Compound  Case  Method  Remark  A_iso(²⁹Si) [MHz]  Anisotropic HF interaction constant b for ²⁹Si (defined by A∥ = a + 2b) [MHz]
silicon  substitutional silver atom (Ag_Si), charge -2, spin 1/2, about C1 symmetry, nucleus: Si with 4 Si at 2.36 to 2.37 Å, 3.85 Å from the atom with the most spin  PBEsol on HSE06 geometries  the isotropic part lacks core polarization  -31.1  -3.06